DFT results

According to rev-vdW-DF2, the band of the bend of OH bonded to two Hf (the 3rd highest in wavenumber of 3 such; one mode per cell) at the reacting site after the step O-H* + Si2Cl6 → O-Si(SiCl3)Cl2* + HCl (SiCl3 = trichlorosilyl) on hydroxylated monoclinic HfO2(-111), with 2.3 terminal OH and 2.3 bridging OH per nm² (1.3 nm² cell) (remark: not checked against measurements; the product may have lower forms; less sure, as it couples to atoms that were held) has an out-of-plane IR intensity per cell of 2.5 km/mol.

At the LDA level, Li+Ta co-substituted rocksalt AlN (cation-site fractions: 12.5% Li, 12.5% Ta) (zero stress, one Al$_{36}$Li$_{6}$Ta$_{6}$N$_{48}$ special quasirandom structure (SQS)) (remark: the same calculation in r2SCAN+rVV10 missed its lab check) shows a relative energy with respect to the wurtzite phase of -81.6 meV per formula unit.